Simulation summary

Ni4Si(110) surface in I4/m, 15.3 Å film
functional: WC
remark: doubtful: it includes the strain energy of another functional's geometry
surface energy: 2.7 J/m2

Ag3Cu2Al3 in R3m
functional: GGA-PBEsol
bulk modulus: 112 GPa

MgSc2Co in P4/mmm, (110) surface, 4.4 Å film
functional: WC
remark: doubtful: it includes the strain energy of another functional's geometry
surface energy: 1.3 J/m2

ordered Hf4AuSi0.5Ge0.5C2 in Imm2
functional: r2SCAN meta-GGA
density: 12.77 g/cm³
mean distance to the nearest neighbour: 2.425 Å
lattice constant a: 3.289 Å
lattice constant b: 27.38 Å
lattice constant c: 5.693 Å
mean distance from Ge to its 6 nearest neighbours: 2.828 Å

Sn5Te6 in C2/m, P substituting for Te (site 1 of 3), 1 in 18
functional: DFT-LDA
density of states within about 0.4 eV of the Fermi level: 0.530 states/eV per atom

Na3TeF in Pm-3m, I substituting for Te, 1 in 8
functional: MACE-MPA-0 (machine-learned potential)
substitution energy: 0.2 eV

CoAu2CuSn4(11-20) surface in P3m1, 6.2 Å film
functional: r2SCAN meta-GGA
work function: 4.4 eV

Zn3Ga5 in R-3m, neutral Ga vacancy (next to 2 Ga and 4 Zn), 32-atom cell
functional: DFT-LDA
density of states within about 0.4 eV of the Fermi level: 0.352 states/eV per atom